## NaLi5Cl4Br2 (space group C2/m)
r2SCAN+D3(BJ) results
remark: doubtful: it includes the strain energy of another functional's geometry
E_mix (ref. Li₃Cl₂Br and Na₃Cl₂Br, both Immm): 9.820 meV/atom